Calculated properties

When Rb3TlCl4 (#139) (biaxially strained by -1.5% in the (100) plane) is calculated with r2SCAN+SOC, the strain energy per atom is 2.490 meV per atom and the average in-plane stress (tensile positive) is -0.789 GPa.

When K2Ca2BiAs (P4mm) is calculated with optB88-vdW (remark: doubtful: it includes the strain energy of another functional's geometry), the E_form is -0.86 eV atom⁻¹.

When K4SiGeSb4 (#23) is calculated with PBEsol, the incompressibility is 18 GPa.

When Ba2OBrI (#12) is calculated with r²SCAN, the mean atomic volume is 39.1 Å³ per atom.

We ran BEEF-vdW on Rb2GeClBr3 (#71) and found that its lowest ω_opt(Γ) (< 0 if imaginary) is -132.5 cm-1.

We ran r2SCAN+D3(BJ) on InAl4GaN6 (#8) and found that its calculated band gap is 3.34 eV.

We ran TM on K4HClBr2 (P2/m) (+2.25% biaxial strain in the (001) plane) and found that its calculated band gap is 3.69 eV.

When RhNiCu6 (#123) is calculated with HSE06, the calculated band gap is 0.00 eV.

Experiment gives Ga2Se3 (α, sphalerite, F-43m) a smallest direct gap of 2.1 eV. When orthorhombic Ga2Se3 (Imm2) is calculated with r²SCAN, the calculated min. direct gap is 1.171 eV.

We ran r²SCAN on orthorhombic copper germanide (biaxially strained by +2% in the (010) plane) (remark: doubtful) and found that its strain energy per atom is 5.359 meV per atom.

We ran r²SCAN on CdHg2Zn2Te5 (#160) (remark: without LO-TO splitting) and found that its highest optical phonon frequency at Γ is 182 cm-1.

When MgSc2Hf (P4/mmm) is calculated with MACE-MPA-0 (machine-learned potential) (remark: without LO-TO splitting), the highest optical phonon frequency at Γ is 203 cm-1.

When CaAgZnSi2 (#119) is calculated with LDA, the E_form is -0.36 eV atom⁻¹.

We ran HSE06 on NiCu3Al2 (#164) (remark: without LO-TO splitting) and found that its highest optical phonon frequency at Γ is 298 cm-1.

When B19 VPt (#51) is calculated with r²SCAN, the E_form is -0.57 eV atom⁻¹.

We ran PBEsol on Ti2Si (#140) and found that its E_form is -0.74 eV atom⁻¹.